DFT results

orthorhombic In₂AlGaP₂As₂ in Ima2, no. 46 by rMS-RPBEl (remark: doubtful: it includes the strain energy of another functional's geometry) => total energy with respect to the P2-ordered phase 6.238 meV per atom
monoclinic HfGe₃O₈ in Cc, no. 9 by r2SCAN => total energy with respect to the P2-ordered phase 7.092 meV per atom